Computed values

We ran r²SCAN+rVV10 on the (011) surface of ScPS4 (P-1) (ending in S over S, P and Sc) and found that its outer atoms move out from slab middle (S) is -0.42 Å.

When V(Te) in t-Te is calculated with r²SCAN+rVV10 with HSE06 band edges (remark: further charges may be stable), the transition level above valence band (0/-2) is 0.18 eV and the transition level below conduction band (0/-2) is 0.43 eV.

When Se(As) in tetragonal MgAs2 (I4122) is calculated with r²SCAN with HSE06 band edges, the zero phonon line (hole capture at charge 0) is 1.23 eV, the relaxation energy (hole capture at charge 0) is 0.54 eV, the mean phonon energy (hole capture at charge 0) is 13 meV, the lower bound on the Huang Rhys factor (hole capture at charge 0) is 41.4, the classical barrier to nonradiative capture (hole capture at charge 0) is 0.23 eV and the emission peak if radiative (hole capture at charge 0) is 0.70 eV.

When a tetragonal Fe2MnGa(111) slab (P4/mmm) (Fe2MnGa termination above Fe2MnGa) is calculated with DFT (r2SCAN), the surface energy is 1.8 J/m².